Calculated properties

With r²SCAN, we obtain for a Ga atom (with a share of the trapped electrons; neighbours O at 1.85, 1.90 and 1.95 Å; nearest metal Ga at 2.39 Å; 1.49 Å from the defect) at an O vacancy (charge 0; the missing O was bonded to 3 Ga; nearest metals Ga at 1.5 Å, Ga at 1.6 Å, Ga at 2.8 Å, Ga at 3.1 Å and Ga at 3.7 Å) in amorphous Ga-Zn-O with Ga:Zn = 5:1 (remark: not checked against measurements; a learned potential made the glass; with the core hole its sign may differ) an initial-state Ga 1s binding energy relative to the average for gallium in the defect-free film of 0.14 eV and a Ga 1s binding energy shift in the initial-state approximation, relative to the same atom without the defect of 0.36 eV.
Calculations on a Ga atom (bonded to 4 O; 3.42 Å from the defect) at an O vacancy (charge +2; the missing O was bonded to 3 Ga; nearest metals Ga at 1.6 Å, Ga at 2.3 Å, Ga at 3.0 Å, Ga at 3.2 Å and Ga at 3.3 Å) in amorphous In-Ga-Zn oxide (In:Ga:Zn = 1:4:1) with r²SCAN (remark: not checked against measurements; a learned potential made the glass; includes a lasting rearrangement of the glass; without the cell's charged background, about 0.2 eV higher per unit of positive charge; with the core hole its sign may differ) yield an initial-state Ga 1s binding energy relative to the average for gallium in the defect-free film of 0.02 eV and a Ga 1s binding energy shift in the initial-state approximation, relative to the same atom without the defect of -0.09 eV.
With r²SCAN, we obtain for a Ga atom (neighbours O at 1.80, 1.85, 1.85 and 1.86 Å; nearest metal In at 2.98 Å; 3.42 Å from the defect) at an O vacancy (charge +2; the missing O was bonded to 2 Ga and 1 Zn; nearest metals Ga at 1.7 Å, Ga at 2.3 Å, Zn at 2.5 Å, Ga at 3.4 Å and Zn at 3.7 Å) in amorphous In-Ga-Zn-O (In:Ga:Zn = 2:3:1) (remark: not checked against measurements; a learned potential made the glass; includes a lasting rearrangement of the glass; without the cell's charged background, about 0.2 eV higher per unit of positive charge; with the core hole its sign may differ) an initial-state Ga 1s binding energy relative to the average for gallium in the defect-free film of 0.01 eV and a Ga 1s binding energy shift in the initial-state approximation, relative to the same atom without the defect of -0.29 eV.
With r²SCAN, we obtain for a Ga atom (neighbours O at 1.86, 1.89 and 1.92 Å; H at 1.56 Å; nearest metal In at 3.12 Å; 1.56 Å from the defect) at an O vacancy holding one H (charge +1; as H on metal; the missing O was bonded to 1 In and 2 Ga; nearest metals Ga at 1.8 Å, In at 2.3 Å, Ga at 3.0 Å, Ga at 3.6 Å and Ga at 3.7 Å) in amorphous In-Ga-O with In:Ga = 1:5 (remark: not checked against measurements; a learned potential made the glass; includes a lasting rearrangement of the glass; without the cell's charged background, about 0.2 eV higher per unit of positive charge; with the core hole its sign may differ) an initial-state Ga 1s binding energy relative to the average for gallium in the defect-free film of 0.16 eV and a Ga 1s binding energy shift in the initial-state approximation, relative to the same atom without the defect of -0.05 eV.